With CCSD(T)//ωB97X-D3(BJ), we obtain for the gas-phase dissociative electron attachment e⁻ + SeCl(OtBu) → SeCl⁻ + OtBu (remark: not checked against measurements) a thermochemical threshold energy at 0 K of 0.06 eV.

Calculations on the gas-phase dissociative electron attachment e⁻ + AlMe2(hmds) → AlMe2⁻ + hmds (hmds: bis(trimethylsilyl)amido) with ωB97M-V//ωB97X-D3(BJ) (remark: not checked against measurements) yield a thermochemical threshold energy at 0 K of 4.05 eV.

With CCSD(T)//ωB97X-D3(BJ), we obtain for the gas-phase dissociative electron attachment e⁻ + SiPhCl2 → SiPhCl + Cl⁻ (remark: not checked against measurements) a thermochemical threshold energy at 0 K of -0.34 eV.

Calculations on the gas-phase dissociative electron attachment e⁻ + GeCl2(NEtMe) → GeCl2 + NEtMe⁻ with CCSD(T)//ωB97X-D3(BJ) (remark: not checked against measurements) yield a thermochemical threshold energy at 0 K of 0.66 eV.